Computed values

a CuInP2S6-type monolayer of CuBiP2S6 at the transition state of uniform reversal with its dipole opposite to the polar form's, the polar form is taken with its dipole pointing up, in an applied vertical field D/ε0, positive upward, atoms held fixed / PBEsol (remark: not checked against measurements) / energy relative to its polar form at -2 V/nm: 149.77 meV per 10-atom cell / energy relative to its polar form at -1 V/nm: 156.11 meV per 10-atom cell / energy relative to its polar form at -0.4 V/nm: 159.99 meV per 10-atom cell / energy relative to its polar form at 0 V/nm: 162.61 meV per 10-atom cell / energy relative to its polar form at 0.4 V/nm: 165.25 meV per 10-atom cell / energy relative to its polar form at 1 V/nm: 169.27 meV per 10-atom cell